r2SCAN gives the (210) facet of Mn-Al compound Mn2Al3 (space group P4_132) a surface energy γ of 1.53 J m⁻².